Within GAM, a (010) surface slab of MgCdZnTe3 (ca. 9 Å thick, in the ordered crystal's own setting, outermost Te sites occupied by S) is found to have an ionization potential of 5.50 eV.